Simulation summary

- Sn2Ir2SeS (P-1), 4 + 4 superlattice: M08-HX calculated bandgap energy 3.19 eV
- Mn2NbHf (P4/mmm): PBEsol formation enthalpy -0.19 eV/atom